First-principles data

Calculations on C₄H₁₄CoN₂O₆P₂ (C2/c, monoclinic) with DFT-HSE06 yield a calculated lowest direct bandgap of 5.35 eV.
Calculations on C₆H₁₀CuN₈O₆ (P-1, triclinic) with DFT-HSE06 yield a calculated lowest direct bandgap of 5.09 eV.
With r2SCAN+rVV10, we obtain for K₂CdHfSe₄ (P2/m, monoclinic) a calculated lowest direct bandgap of 1.11 eV and a calculated electronic band gap Eg with SOC included of 0.99 eV.
Calculations on Tl₂HgSnS₄ (I-42m, tetragonal) with DFT-HSE06 yield a calculated lowest direct bandgap of 1.50 eV, a calculated electronic band gap Eg with SOC included of 1.27 eV and a calculated Eg^dir (with SOC) of 1.27 eV.
With DFT-HSE06, we obtain for BaBiAuSe₃ (P2₁/m, monoclinic) a calculated lowest direct bandgap of 1.30 eV, a calculated electronic band gap Eg with SOC included of 0.59 eV and a calculated Eg^dir (with SOC) of 0.66 eV.
With DFT-HSE06, we obtain for Eu₂O₂S (P-3m1, trigonal) a calculated lowest direct bandgap of 1.79 eV.
Calculations on Ca₂CuZn₂Sb₃ (P6₃/mmc, hexagonal) with DFT-HSE06 yield a calculated lowest direct bandgap of 0.31 eV, a calculated electronic band gap Eg with SOC included of 0.10 eV and a calculated Eg^dir (with SOC) of 0.10 eV.
With DFT-HSE06, we obtain for Ba₃Sc₄O₉ (R-3m, rhombohedral) a calculated lowest direct bandgap of 5.25 eV and a calculated electronic band gap Eg with SOC included of 4.95 eV.
With DFT-HSE06, we obtain for TiTa3O6 (R-3) a calculated lowest direct bandgap of 1.36 eV and a calculated electronic band gap Eg with SOC included of 1.26 eV.
With DFT-HSE06, we obtain for BaSrTeS (R3m) a calculated lowest direct bandgap of 2.87 eV, a calculated electronic band gap Eg with SOC included of 2.08 eV and a calculated Eg^dir (with SOC) of 2.75 eV.
With DFT-HSE06, we obtain for Ba₈H₂As₄O (I4/mmm, tetragonal) a calculated lowest direct bandgap of 1.22 eV and a calculated electronic band gap Eg with SOC included of 1.14 eV.
With DFT-HSE06, we obtain for NaBa₃PaO₆ (R-3c, rhombohedral) a calculated lowest direct bandgap of 5.52 eV, a calculated electronic band gap Eg with SOC included of 5.22 eV and a calculated Eg^dir (with SOC) of 5.25 eV.